| crystal | symmetry | case | functional | remark | ΔV_rel (q = +3, EF = EV) [Å^3] | relaxation volume for q = +3, EF at the CBM [Å^3] |
|---|---|---|---|---|---|---|
| monoclinic InGaZnO4 (indium gallium zinc oxide) | P2/m | Fe_i center, with its cations ordered, in the lowest form on its migration path | DFT-r2SCAN | not checked against measurements | 25.0 | 34.5 |